Compound	System	Functional	Remark	net number of Ir atoms deposited per unit area per cycle at 400 °C [atoms/nm²]
thermal ALD of Ir on Ir(211) from Ir(acac)3, then CH3OH	doses: 10 Pa for 2 s then 100 Pa for 10 s, with 5 s purges, acac: acetylacetonate	a mean-field microkinetic model on RPBE//rev-vdW-DF2 (worse than guessing on published processes)	this model missed its lab check; every site acts as a step edge in the model; the model has no sink for the precursor's carbon, so any that stays limits growth; no growth of Ir; that may be false, as this functional puts deposition too far uphill	0.00